Computed values

We ran r2SCAN+rVV10 on the band of the antisymmetric deformation of CH3 bonded to O (3 modes per cell) at the reacting site after the step Si-H* + Si(nPr)(OMe)3 → Si-Si(nPr)(OMe)2* + MeOH on Si(100)-(2×1):H with one H bonded to each Si of every dimer (simulation cell of 1.2 nm²) (remark: the product may have lower forms) and found that its harmonic wavenumber (intensity-weighted mean) is 1483 cm-1 and its harmonic wavenumber with D in place of H is 1069 cm-1. When Ir(acac)(CO) adsorbed on Si-terminated IrSi(011) (axes b < a < c) (acac: acetylacetonate) is calculated with rev-vdW-DF2, the longest C-O bond length within the adsorbate is 1.44 Å and the longest Ir-C bond length within the adsorbate is 2.25 Å.